Computed values

## Cs$_2$O$_3$Os in P6$_3$/mmc
r²SCAN+rVV10 results
remark: has imaginary modes
most negative vibrational frequency of the lattice: -71 cm⁻¹
ω$_{max}$: 913 cm⁻¹

## HfLa$_2$O$_5$ in C2/c
r2SCAN results
electron polaron coupling constant α: 2.61
electron polaron binding energy E$_p$: 179 meV
polaronic electron mass: 1.5 m_0
mean energy of the longitudinal polar phonons: 66 meV

## ScSiTe$_3$ in P-31m
r²SCAN+rVV10 results
1D u$_{rms}$(Sc) at 298 K: 0.112 Å
1D u$_{rms}$(Si) at 298 K: 0.107 Å
1D u$_{rms}$(Te) at 298 K: 0.110 Å

## monoclinic SmB3O6 in #15
r2SCAN results
ω$_{max}$: 1577 cm⁻¹
highest LO phonon frequency at Γ: 1577 cm⁻¹
average phonon frequency ⟨ω⟩: 606 cm⁻¹
Debye temperature θ$_D$ from the average phonon frequency: 1162 K
largest gap in the phonon spectrum: 38 cm⁻¹
ZPE: 112.6 meV atom⁻¹

## Y2Ir2O7 in Fd-3m
r2SCAN results
orientation-averaged linear CTE (1000 K): 8.4 ×10⁻⁶ K⁻¹
orientation-averaged linear CTE (1300 K): 8.4 ×10⁻⁶ K⁻¹

## Al$_2$CaTe$_4$ in P4/nbm
HSE06 with spin–orbit coupling results
undoped thermopower S at 900 K with relaxation time inversely proportional to the DOS: -955 μV K⁻¹

## Ba3Si2As4 in C2/c, electrons
r²SCAN with spin–orbit coupling results
remark: The undoped crystal's own electrons and holes change the coefficient by 10 μV/K or more up to 10¹⁸ per cm³ at 900 K, and the second set's often at heavier doping and lower temperature too. Those values hang on the gap, and on giving electrons and holes the same relaxation time. r2SCAN usually makes a gap too narrow. HSE06 gives these bands a gap of 1.32 eV
Seebeck coefficient at 900 K and a carrier concentration of 1e+18 cm⁻³: -567 μV K⁻¹
Seebeck coefficient at 900 K and a carrier concentration of 1e+19 cm⁻³: -416 μV K⁻¹
Seebeck coefficient at 900 K and a carrier concentration of 1e+20 cm⁻³: -233 μV K⁻¹
Seebeck coefficient at 900 K and a carrier concentration of 1e+21 cm⁻³: -83 μV K⁻¹

## Au$_3$Bi$_4$La$_3$ in I-43d, temperature: 300 K
r²SCAN+rVV10 results
cubic anharmonic force as a percentage of the harmonic force at classical thermal displacements: 20
% of heat-carrying phonon scattering from 4ph processes: 4
tunnelling contribution as a percentage of thermal conductivity: 8

## CaGeO$_4$Zn in Cmcm
r2SCAN results
remark: without LO-TO splitting
highest Γ-point phonon frequency: 774 cm⁻¹

## NbO$_7$Y$_3$ in C222$_1$, holes
r²SCAN with spin–orbit coupling results
Seebeck coefficient at 600 K and a carrier concentration of 1e+18 cm⁻³: 700 μV K⁻¹
Seebeck coefficient at 600 K and a carrier concentration of 1e+19 cm⁻³: 502 μV K⁻¹
Seebeck coefficient at 600 K and a carrier concentration of 1e+20 cm⁻³: 308 μV K⁻¹
Seebeck coefficient at 600 K and a carrier concentration of 1e+21 cm⁻³: 141 μV K⁻¹

## BaLa$_2$N$_6$Ta$_2$ in I4/mmm, temperature: 600 K
r2SCAN results
median velocity of phonons carrying heat along the best-conducting direction: 2.6 km s⁻¹
median phonon scattering time for heat-carrying modes in the direction of best heat conduction: 1.4 ps

## Ca$_2$MnO$_6$Rh in P2$_1$/m
r²SCAN+U results
computed bandgap energy: 0.00 eV